First-principles data

bismuth- and potassium-codoped perovskite SrHfO₃, 1 Bi and 1 K for Sr per 8 formula units, lowest-energy ordering sampled, stress-free Pm structure, pseudocubic axes labeled so that a ≤ b ≤ c by r2SCAN+rVV10 (remark: not checked against measurements; includes local shifts around the defects) -> average polar displacement of Hf along a 0.000 angstrom, average polar displacement of Hf along b 0.000 angstrom, average polar shift of Hf in the c direction 0.025 angstrom